Q: What does PET-OMat-S (machine-learned potential) give for neutral Nb(Ru) (site 1 of 3) in Al4Ni3Ru3Nb2 [P1] (36-atom cell, chemical potentials of the pure elements)?
A: The formation enthalpy is 1.24 eV.

Task: estimate the PET-OMat-S (machine-learned potential) result for neutral V(Co) (next to 4 B, 4 Co and 7 Fe) in Co3Fe5B4 [Cm] (36-atom cell, chemical potentials of the pure elements).
Answer: formation enthalpy 1.83 eV

Q: What does GGA-PBEsol give for a neutral C vacancy (site 2 of 3) in Ge7Si2C3 [Cm] (36-atom cell, from the pure elements)?
A: The formation enthalpy is 0.46 eV.

Task: estimate the GAM result for neutral V(Se) (site 2 of 2) in ZnBeSe2 [Pmc2_1] (32-atom cell, chemical potentials of the pure elements).
Answer: formation enthalpy 2.88 eV

Q: What does GGA-PBEsol give for neutral V(Ga) (next to 4 N) in Ga2InN2As [Imm2] (30-atom cell, chemical potentials of the pure elements)?
A: The formation enthalpy is 1.90 eV.

Q: What does DFT-LDA give for a neutral H interstitial in UAl3 [Pm-3m] (32-atom cell, U-rich) (remark: doubtful: it includes the strain energy of another functional's geometry)?
A: The formation enthalpy is -0.48 eV.

Q: What does GGA-PBEsol give for a neutral Co vacancy in Ru2CoNi [P-6m2] (36-atom cell, from the pure elements)?
A: The formation enthalpy is 2.37 eV.

Task: estimate the r²SCAN result for a neutral Hg-on-Cd antisite (site 2 of 5) in Cd5HgS3Se3 [Cm] (36-atom cell, from the pure elements).
Answer: formation enthalpy 1.17 eV